DFT results

At the r2SCAN level, the point defect V_O in zirconium silicate (space group I4₁/amd, No. 141) (net magnetization 0 μB (q = 0), 1 μB (q = -1)) (remark: this method missed its lab check) shows a transition level above valence band (0/-1) of 5.04 eV and a transition level below conduction band (0/-1) of 0.20 eV.
At the r2SCAN+rVV10 level, Sc substituting for Hf in free-standing monolayer 1T-HfS₂ (remark: a shallow level, mostly set by the cell's size; depends on the cell's size; such values missed their lab check) shows a transition level above valence band (0/-1) of 0.22 eV, a transition level below conduction band (0/-1) of 1.40 eV and a transition level relative to the vacuum level (0/-1) of -6.49 eV.
According to HSE06 + a hydrogenic model with r2SCAN's band mass, the point defect Liᵢ in GaAlSb₂ (space group P4̄m2, No. 115) (atomically ordered alloy) (remark: a lower state may be missing; spin-orbit coupling matters here, and is left out; this method missed its lab check) has a transition level above valence band (+1/0) of 1.08 eV and a transition level below conduction band (+1/0) of 0.01 eV.
At the r2SCAN level, Zr on Sc's site in cubic Sc2O3 (space group Ia-3) (on the Sc site with 6 O neighbours at a mean 2.12 Å, net spin 1 μB at charge 0 and 0 μB at charge -1) (remark: one charge is never the lowest (negative U); this method missed its lab check) shows a transition level above valence band (0/-1) of 4.38 eV and a transition level below conduction band (0/-1) of 0.05 eV.
At the HSE06 level, the point defect Au_Al in GaAl₃P₄ (space group P4̄3m, No. 215) (atomically ordered alloy) (remark: spin-orbit coupling matters here, and is left out; less sure for a partly filled d or f shell) shows a transition level above valence band (+1/0) of 0.24 eV, a transition level below conduction band (+1/0) of 2.06 eV, a transition level above valence band (0/-1) of 0.93 eV, a transition level below conduction band (0/-1) of 1.38 eV, a transition level above valence band (-1/-2) of 1.39 eV and a transition level below conduction band (-1/-2) of 0.91 eV.
At the r2SCAN+rVV10 level, substitutional Se on the S site in a freestanding puckered SnS monolayer (remark: an unsure charge correction; such values missed their lab check) shows a transition level above valence band (0/-2) of 2.20 eV, a transition level below conduction band (0/-2) of -0.33 eV, a transition level relative to the vacuum level (0/-2) of -2.75 eV, a transition level above valence band (+2/0) of -0.31 eV, a transition level below conduction band (+2/0) of 2.18 eV and a transition level relative to the vacuum level (+2/0) of -5.26 eV.
At the DD-RSH-CAM level, the point defect Nb_Ca in fluorite calcium fluoride (remark: less sure for a partly filled d or f shell; the host's gap may be too wide) shows a transition level above valence band (0/-1) of 12.21 eV and a transition level below conduction band (0/-1) of 1.13 eV.
At the rev-vdW-DF2 level, silver adatom on a single layer of InSe in vacuum, with no substrate (remark: a carrier spreads over the cell; its spin or shape changed in this method; such values missed their lab check) shows a transition level above valence band (0/-1) of 1.82 eV, a transition level below conduction band (0/-1) of -0.36 eV and a transition level relative to the vacuum level (0/-1) of -4.33 eV.